DFT results

[PBEsol+DMFT] Ti5Ru [Cmmm]: largest long-lived d-shell local moment in the paramagnetic state = 0.209 Bohr magnetons, maximum short-time (τ = 0) d-shell moment = 1.682 Bohr magnetons, quasiparticle mass enhancement factor m*/mb = 1.214
[PBEsol+DMFT] MgRh2Zn [No. 225]: largest long-lived d-shell local moment in the paramagnetic state = 0.064 Bohr magnetons, maximum short-time (τ = 0) d-shell moment = 1.035 Bohr magnetons, quasiparticle mass enhancement factor m*/mb = 1.166
[PBEsol+DMFT] Y2ZnNi3 [R-3m]: largest long-lived d-shell local moment in the paramagnetic state = 0.038 Bohr magnetons, maximum short-time (τ = 0) d-shell moment = 1.008 Bohr magnetons, quasiparticle mass enhancement factor m*/mb = 1.171
[PBEsol+DMFT] MoP [No. 187], [0001]–[11-20] shear strain: +4.5%: largest long-lived d-shell local moment in the paramagnetic state = 0.043 Bohr magnetons, maximum short-time (τ = 0) d-shell moment = 1.716 Bohr magnetons, quasiparticle mass enhancement factor m*/mb = 1.092
[PBEsol+DMFT] NaMnCl3 [No. 148], biaxial ε∥ = +3%, (11-20) plane: largest long-lived d-shell local moment in the paramagnetic state = 4.884 Bohr magnetons, maximum short-time (τ = 0) d-shell moment = 4.896 Bohr magnetons
[PBEsol+DMFT] HfTiP [No. 189]: largest long-lived d-shell local moment in the paramagnetic state = 0.190 Bohr magnetons, maximum short-time (τ = 0) d-shell moment = 1.633 Bohr magnetons, quasiparticle mass enhancement factor m*/mb = 1.130
[PBEsol+DMFT] RuGe [No. 166]: largest long-lived d-shell local moment in the paramagnetic state = 0.257 Bohr magnetons, maximum short-time (τ = 0) d-shell moment = 1.544 Bohr magnetons, quasiparticle mass enhancement factor m*/mb = 1.265
[PBEsol+DMFT] InNiF6 [No. 148], under uniaxial strain of -1.5% in the [0001] direction: largest long-lived d-shell local moment in the paramagnetic state = 2.811 Bohr magnetons, maximum short-time (τ = 0) d-shell moment = 2.841 Bohr magnetons